* bare Ru(0001) versus methylated amorphous SiO2 (a model of SiOCH), with 2.8 Si-CH3 and 1.4 OH per nm², initial uptake of tricarbonyl(1,3-cyclohexadiene)ruthenium after the inhibitor acetic acid (100 Pa; a layer with a one-molecule gap in each cell wherever it stays, which leaves SiOCH with none), precursor at 10 Pa: transition-state theory on optB88-vdW//r²SCAN+rVV10 (no better than guessing on published processes) (remark: r2SCAN+rVV10 missed its lab check on sticking probabilities; first steps on ideal surfaces, not a film's selectivity; one patch of a glass that a learned potential made; the limits are for a further step that takes 1 s or no time; the slab may have a lower form; this approach missed its lab check on selectivity; uptake on Ru(0001) is rough) lower limit of log10 of the uptake rate on Ru(0001) over that on SiOCH (150 °C) -10.6, lower limit of log10 of the uptake rate on Ru(0001) over that on SiOCH (250 °C) -8.8, lower limit of log10 of the uptake rate on Ru(0001) over that on SiOCH (350 °C) -7.6, upper limit of log10 of the uptake rate on Ru(0001) over that on SiOCH (150 °C) -9.0, upper limit of log10 of the uptake rate on Ru(0001) over that on SiOCH (250 °C) -6.9, upper limit of log10 of the uptake rate on Ru(0001) over that on SiOCH (350 °C) -6.2